Simulation summary

amorphous InGaZnO4 (cooled at 3 K/ps), In atom (neighbours O at 2.07, 2.19, 2.22, 2.29 and 2.38 Å; nearest metal Ga at 2.84 Å; 1.95 Å from the defect) with the most spin in its sphere at an O vacancy (charge +1; the missing O was bonded to 1 In, 1 Ga and 1 Zn; nearest metals Ga at 1.6 Å, Zn at 1.8 Å, In at 2.0 Å, Zn at 3.4 Å and In at 3.4 Å) by r²SCAN (remark: a learned potential made the glass; this form is never the stable one in HSE06) -> net s spin on the atom (in its PAW sphere) 0.077 electrons, net p spin on the atom (in its PAW sphere) 0.049 electrons, net d spin on the atom (in its PAW sphere) 0.009 electrons
a-Ga2O3, O atom (neighbours Ga at 1.87 Å (which has 4 O), Ga at 1.98 Å (5 O), Ga at 2.10 Å (6 O); 3.21 Å from the defect) at an O vacancy (charge +1; the missing O was bonded to 3 Ga; nearest metals Ga at 1.9 Å, Ga at 2.4 Å, Ga at 3.0 Å, Ga at 3.2 Å and Ga at 3.7 Å) by LAK on r²SCAN geometries (remark: a learned potential made the glass; this form is never the stable one in HSE06) -> net s spin on the atom (in its PAW sphere) 0.006 electrons, net p spin on the atom (in its PAW sphere) 0.047 electrons